Crystal; Case; Functional; Remark; ¹⁷O quadrupolar coupling constant C_Q [MHz]; η_Q
InGaZnO4 (amorphous, low density, 5.53 g/cm³); O atom (bonded to 2 Ga and 1 Zn at 1.82 to 2.07 Å), defect-free, quenched sample 2; DFT (r2SCAN); "such values missed their lab check; a learned potential made the glass"; -5.31; 0.49